DFT results

With r2SCAN meta-GGA, we obtain for CsIO3 (Pmn21) a refractive index for light polarized along the a axis of 1.823, a refractive index n_b (E ∥ b) of 1.789 and a refractive index n_c (E ∥ c) of 1.746. Calculations on the silver chromium fluoride AgCrF5 (No. 12) with r²SCAN+U yield a formation enthalpy of -2.28 eV/atom. Calculations on the zinc indium telluride Zn5In2Te8 (No. 119) with r²SCAN+rVV10 and r²SCAN yield a maximum longitudinal piezoelectric stress coefficient of 0.00 C/m², a max. longitudinal piezo coefficient d of 0.0 pC/N, a maximum shear piezoelectric response d_shear of 0.6 pC/N, a hydrostatic piezoelectric strain coefficient (magnitude) of 0.0 pC/N, a longitudinal piezoelectric g constant maximised over direction of 0.4 mV m/N and a largest squared thickness coupling factor of 0.0 %. Calculations on CsCl-type YbIn with r2SCAN meta-GGA yield a mean force-constant self-term for Yb of 64 N/m and a mean force-constant self-term for In of 58 N/m.